compound	space group	case	functional	remark	result
Cd2Hg2SSe3	P3m1	-	Stillinger-Weber (force field)	-	frequency of the lowest Γ-point optical mode (negative values denote imaginary frequencies) 37.27 cm^-1
LaPdSi	P-6m2	-	HSE06	-	frequency of the lowest Γ-point optical mode (negative values denote imaginary frequencies) 98.44 cm^-1
SrZnAsF	P4/nmm	-	PBEsol	doubtful	frequency of the lowest Γ-point optical mode (negative values denote imaginary frequencies) 74.52 cm^-1
Hg3SSe2	P3m1	-	PBEsol	-	frequency of the lowest Γ-point optical mode (negative values denote imaginary frequencies) 16.36 cm^-1; directionally averaged lattice thermal conductivity κL at 300 K 0.697 W m⁻¹ K⁻¹; 300 K lattice thermal conductivity (LTC) transverse to the c axis 0.695 W m⁻¹ K⁻¹; average lattice thermal conductivity of the isotopically pure crystal at 300 K 0.698 W m⁻¹ K⁻¹
InAl4Sb3As2	R3m	same cell size and shape as GaAl4Sb3As2	PBEsol	-	frequency of the lowest Γ-point optical mode (negative values denote imaginary frequencies) 33.26 cm^-1
HgZn5Se2Te4	P3m1	-	Stillinger-Weber (force field)	-	frequency of the lowest Γ-point optical mode (negative values denote imaginary frequencies) 27.48 cm^-1
CaCd2Zn2Te5	R3m	+1.5% uniaxial deformation along [0001], cell otherwise fixed	r²SCAN	-	frequency of the lowest Γ-point optical mode (negative values denote imaginary frequencies) 14.09 cm^-1
CoNi3	R-3m	-	EAM (force field)	-	frequency of the lowest Γ-point optical mode (negative values denote imaginary frequencies) 46.69 cm^-1